DFT results

| crystal | symmetry | case | method | result |
|---|---|---|---|---|
| GeSn2S3Se3 | R3, No. 146 | - | HSE06 | calculated smallest direct gap 1.666 eV |
| CsMnBr3 (cesium manganese tribromide) | Pm-3m, No. 221 | on the lattice of CsMnCl3 | GAM | mean electron mass 0.81 electron masses |
| BaIrAlO6 | P-31m | - | r²SCAN | largest spin moment on one atom 0.161 μB |
| SrZn7O8 | P3m1, No. 156 | - | MACE-MPA-0+D3(BJ) (machine-learned potential) | volume 13.1 Å³ per atom |